| formula | symmetry | theory | ΔEf [eV/atom] |
|---|---|---|---|
| Ta6HfRu | I4/mmm | RPA@r2SCAN | -0.06 |